DFT results

Fe3Ni3Ga2 [Pmmm]
functional: r2SCAN
first-neighbor distance r(Ni–Ga): 2.47 Å
smallest iron–iron separation d_min: 2.50 Å
first-neighbor distance r(Fe–Ni): 2.53 Å

TiFeGe [I4/mmm]
functional: r2SCAN
first-neighbor distance r(Fe–Ge): 2.54 Å
first-neighbor distance r(Ti–Ge): 2.60 Å